- Sn2SSe (R-3m, #166), R-3m order with 25% unlike pairs: LAK (remark: doubtful: it includes the strain energy of another functional's geometry) energy relative to the R-3m order with 12% unlike pairs 0.106 meV/atom